{"compound": "PbSiP₂", "space_group": "I4̄2d", "method": "HSE", "computed smallest direct gap [eV]": 0.804}